amorphous InGaZnO4, O atom (bonded to 3 In and 1 Zn; 3.25 Å from the defect) at an O vacancy (charge +2; the missing O was bonded to 2 In, 1 Ga and 1 Zn; nearest metals Ga at 2.1 Å, In at 2.4 Å, Zn at 2.6 Å, In at 2.8 Å and Zn at 3.2 Å) by DFT (r2SCAN) (remark: such values missed their lab check; a learned potential made the glass; includes a lasting rearrangement of the glass) => ¹⁷O QCC (C_Q) -2.77 MHz, asymmetry parameter η of the electric field gradient tensor 0.83